Measurements on MgTe (phase not stated) find a cohesive energy of 132 kcal/mol (four-coordinate structure). Measurements on MgTe (wurtzite, P63mc) find a density of 3.85 g/cm³. r2SCAN+rVV10 predicts that rock-salt magnesium telluride has a density of 4.85 g/cc, an energy relative to the most stable decomposition products of 36 meV/atom and an energy of cohesion of 3.15 eV/atom. r2SCAN gives tetragonal La₂AlI₃ in P4/nmm a density of 5.32 g/cc, an energy of cohesion of 3.78 eV/atom and an electronic density of states at the Fermi level N(EF) of 0.482 per eV per atom. r2SCAN+D4 predicts that monoclinic Hg₃S₂O₇ in C2 has a density of 5.97 g/cc and an energy relative to the most stable decomposition products of 57 meV/atom. r2SCAN+rVV10 predicts that orthorhombic Bi₈Te in Pnma (non-spin-polarized) has a density of 9.48 g/cc, an energy of cohesion of 2.57 eV/atom and an electronic density of states at the Fermi level N(EF) of 0.145 per eV per atom. r2SCAN+U gives Sr2MnO4 in I4/mmm a density of 5.45 g/cc and an energy relative to the most stable decomposition products of -6 meV/atom. r2SCAN predicts that tetragonal LiTa₈Mo₄N₁₆ in P4/mmm has a density of 11.16 g/cc, an energy relative to the most stable decomposition products of 105 meV/atom, an energy of cohesion of 6.67 eV/atom and an electronic density of states at the Fermi level N(EF) of 0.25 per eV per atom. rev-vdW-DF2 predicts that BaBeSi in P4/nmm has a density of 4.26 g/cc, an energy relative to the most stable decomposition products of 109 meV/atom and an electronic density of states at the Fermi level N(EF) of 0.12 per eV per atom. r2SCAN predicts that orthorhombic SrYTi₂O₆ in Pmn2₁ has a density of 5.24 g/cc, an energy relative to the most stable decomposition products of 21 meV/atom, an energy of cohesion of 6.72 eV/atom and an electronic density of states at the Fermi level N(EF) of 0.26 per eV per atom. r2SCAN+D4 predicts that rhombohedral W₂Mo₂P₃Te₂ in R3m has a density of 9.38 g/cc and an electronic density of states at the Fermi level N(EF) of 0.285 per eV per atom. r2SCAN+rVV10 gives tetragonal AgAuGaAlTe₄ in I4̄ a density of 6.34 g/cc, an energy relative to the most stable decomposition products of 26 meV/atom and an energy of cohesion of 3.27 eV/atom. r2SCAN+U gives hexagonal Cu₃ScIn₂O₆ in P6₃/mcm a density of 5.79 g/cc and an energy relative to the most stable decomposition products of 28 meV/atom. r2SCAN predicts that triclinic Sr₂CaHf₂Ta₂O₁₂ in P1 has a density of 7.32 g/cc, an energy relative to the most stable decomposition products of 28 meV/atom and an energy of cohesion of 7.06 eV/atom. r2SCAN gives tetragonal BeSbAs in P4₁2₁2 a density of 4.95 g/cc, an energy relative to the most stable decomposition products of 19 meV/atom and an energy of cohesion of 3.19 eV/atom. r2SCAN+rVV10 predicts that ilmenite-type ZnSnO3 in R-3 has a density of 6.83 g/cc, an energy relative to the most stable decomposition products of 47 meV/atom and an energy of cohesion of 4.53 eV/atom. r2SCAN predicts that Zn(NH2)F in I4mm has a density of 2.86 g/cc, an energy relative to the most stable decomposition products of 19 meV/atom and an energy of cohesion of 3.38 eV/atom. r2SCAN+U gives Li3Lu3Mo2O12 in Ia-3d a density of 7.08 g/cc and an energy relative to the most stable decomposition products of 65 meV/atom. r2SCAN predicts that monoclinic Sr₂(O₂)F₂ in C2/m has a density of 4.38 g/cc, an energy relative to the most stable decomposition products of 17 meV/atom and an energy of cohesion of 4.97 eV/atom. HSE06 predicts that trigonal Ge₃Se₂ in P3̄m1 has a density of 4.98 g/cc and an energy relative to the most stable decomposition products of 114 meV/atom. r2SCAN gives orthorhombic Sr₂OI₂ in Ibam a density of 4.59 g/cc, an energy relative to the most stable decomposition products of -18 meV/atom and an energy of cohesion of 4.19 eV/atom. rev-vdW-DF2 predicts that Ta4BTe4 in Pbam has a density of 9.33 g/cc, an energy relative to the most stable decomposition products of 16 meV/atom and an electronic density of states at the Fermi level N(EF) of 0.46 per eV per atom. r2SCAN+rVV10 predicts that tetragonal In₂WN₄ in P4₁22 has a density of 8.57 g/cc and an energy of cohesion of 4.85 eV/atom. r2SCAN+rVV10 gives monoclinic CsGa₆Sb₇ in P2₁ a density of 5.35 g/cc, an energy relative to the most stable decomposition products of 10 meV/atom and an energy of cohesion of 3.02 eV/atom. r2SCAN predicts that cubic Cs₃WO₃N in P2₁3 has a density of 5.35 g/cc, an energy relative to the most stable decomposition products of -52 meV/atom and an energy of cohesion of 4.69 eV/atom. r2SCAN+D4 predicts that trigonal AgTe₂ in P3̄m1 has a density of 7.64 g/cc, an energy relative to the most stable decomposition products of 65 meV/atom and an electronic density of states at the Fermi level N(EF) of 0.48 per eV per atom. r2SCAN gives monoclinic Be₂B₂O₅ in Cm a density of 3.05 g/cc, an energy relative to the most stable decomposition products of 84 meV/atom and an energy of cohesion of 6.48 eV/atom. PBEsol gives orthorhombic HfSnO₄ in Cmmm a density of 8.09 g/cc and an energy relative to the most stable decomposition products of 33 meV/atom. r2SCAN+U gives rhombohedral TaV₃O₆ in R3 a density of 6.59 g/cc. r2SCAN gives rhombohedral HgBe₄TeSe₃ in R3m a density of 5.61 g/cc, an energy relative to the most stable decomposition products of 58 meV/atom, an energy of cohesion of 3.51 eV/atom and an electronic density of states at the Fermi level N(EF) of 0.06 per eV per atom. PBEsol gives tetragonal Sc₄HfN₅ in I4/m a density of 6.38 g/cc, an energy relative to the most stable decomposition products of -1 meV/atom and an electronic density of states at the Fermi level N(EF) of 0.14 per eV per atom. r2SCAN gives YNiSi2 in Cmcm a density of 5.25 g/cc, an energy relative to the most stable decomposition products of -30 meV/atom, an energy of cohesion of 5.40 eV/atom and an electronic density of states at the Fermi level N(EF) of 0.34 per eV per atom. r2SCAN predicts that monoclinic CaMg₅Ta₂O₂N₆ in Pc has a density of 6.26 g/cc, an energy relative to the most stable decomposition products of 119 meV/atom and an energy of cohesion of 5.45 eV/atom. HSE06+D3 predicts that rhombohedral YGaTe₂ in R3̄m has a density of 5.90 g/cc and an energy relative to the most stable decomposition products of 81 meV/atom.